Formula & Space group & System & Functional & Remark & Total energy with respect to the P-6m2 structure [meV per atom] \\
\hline
moissanite-6H (CSi) & - & - & PET-OMat-S (machine-learned potential) & doubtful: it includes the strain energy of another functional's geometry & -493.7 \\
B2 TiCu & Pm-3m & - & MACE-MPA-0 (machine-learned potential) & - & -155.7 \\
MoNbN2 & P4/mmm & - & MACE-MPA-0 (machine-learned potential) & - & 106.5 \\
zinc blende SbSn & - & - & PET-OMAD-S (machine-learned potential) & - & 138.7 \\
LuY & R-3m, No. 166 & - & LDA (VWN) & doubtful: it includes the strain energy of another functional's geometry & 12.43 \\
PtAu & Pm-3m & - & WC & doubtful: it includes the strain energy of another functional's geometry & 73.88 \\
Mg2Zn & P-62m, No. 189 & - & BLYP & doubtful: it includes the strain energy of another functional's geometry & -6.68 \\
YAgO2 & P-6m2 & started as P3m1 & WC & - & 0.17 \\
MgO2Zn & P3m1, No. 156 & - & MACE-MPA-0+D3(BJ) (machine-learned potential) & - & -11.93 \\
BN & P63/mmc, No. 194 & NiAs-type input structure & rev-vdW-DF2 & - & 1765 \\
monoclinic InSe & - & - & r²SCAN & doubtful: it includes the strain energy of another functional's geometry & 39.11 \\
SrCaO2 & P4/mmm & - & MACE-MPA-0 (machine-learned potential) & - & -76.07 \\